DFT results

According to r²SCAN+SOC, NbW5Mo (Fmm2) has a N(E) within ~0.2 eV of E_F of 0.393 states/eV per atom.

At the PET-OMAD-S (machine-learned potential) level, La4Ga3 (R-3) shows a lowest Γ-point phonon frequency excluding acoustic modes (imaginary reported as negative) of -31.93 1/cm.

According to DFT-HSE06, Zn5CdSnO8 (Immm) has a volume per atom of 11 A^3/atom.

According to HSEsol, Mo2ReSnS8 (Amm2) has a calculated bandgap energy of 0.0 eV.

At the r²SCAN+D3(BJ) level, H2VO3 (C2/c) (no spin) shows a unit-cell edge length a of 10.53 Å, a c-axis length of 5.641 Å and a crystal density of 3.549 g/cm³. In experiments on H2VO3 (duttonite, C2/c), the density is 3.24 g/cm³ (calculated from X-ray cell).

At the DFT-r2SCAN level, Nb2CrRu (Fm-3m) shows a volume per atom of 15 A^3/atom.

At the LDA (VWN) level, SrPb2Te3 (P-3m1) shows an effective mass of electrons of 0.16 mₑ.

At the DFT-r2SCAN level, WMoRu2 (P4/mmm) shows an E_form of 0.1 eV/atom.

At the DFT-r2SCAN level, Pb2Sn2SeS3 (Cmmm) (uniaxially strained by +1% along [001]) shows a ΔE vs. the undeformed cell of 0.500 meV per atom and an axial stress under uniaxial loading (tensile positive) of 0.618 GPa.

According to HSE06+BSE, C3H5NS2 (P-1) has a binding energy E_bind of the lowest momentum-direct exciton of 1.860 eV and a first bright exciton energy E_X of 3.125 eV.

According to DD-r²SCANH, RaMnTeO6 (P312) has a magnetic moment of 0.3 μB per atom.

According to DFT-PBEsol, Rh3Co13 (Cmm2) ((010) in-plane biaxial strain of +1%) (remark: doubtful) has a ΔE vs. the undeformed cell of 3.026 meV per atom.